Formula & Space group & System & Theory & Shortest N-Ni interatomic distance [angstrom] & Distance between the N atom and the closest Ni site of the perfect lattice [angstrom] \\
\hline
Ni & Fm3̄m, No. 225 & point defect Nᵢ, ferromagnetic, most stable site, N next to 6 Ni & RPBE & 1.86 & 1.78 \\